Mo(110)/wz-Al0.67Sc0.33N(0001)/Mo(110) heterostructure under short-circuit conditions, 8 cation planes thick, ordered alloy with zigzag chains of the rarer cation, at -2% biaxial strain, bcc Mo strained to fit the film, abrupt single-domain model, planes counted from the interface that the polarization points away from by r2SCAN+rVV10 (remark: not checked against measurements; the electrode is strained by up to 6.3%) → average cation charge from Bader analysis in cation layer 7 2.22 e, average cation charge from Bader analysis in cation layer 8 2.02 e